DFT results

With RPBE//r2SCAN+rVV10, we obtain for the reaction Zr(NEtMe)4 → Zr(NEtMe)3* + NEtMe* (dissociative adsorption) on bare Si(100)-p(2×2) with buckled dimers (1.18 nm² surface cell) (remark: r2SCAN+rVV10 missed its lab check on barriers; a higher saddle may lie on the way; crowded by its periodic images; the saddle covers only a later part of the step) an E$_{a}$ (from the adsorbed state) of 0.80 eV and a transition state energy E$_{TS}$ referenced to the non-interacting reactants of -0.24 eV.